Simulation summary

With SevenNet-0+D3(BJ) (machine-learned potential), we obtain for C8H7PO2 (space group P2_1) (remark: doubtful: it relaxed to a cell whose proportions differ from the given one's by over 8%) an E_f of -0.20 eV atom⁻¹. Calculations on LaCmBr3Cl3 (space group P-6) (ε_[11-20] = +1.5%, uniaxial) with r2SCAN+SOC yield a magnetic moment per atom of 0.86 μ_B/atom.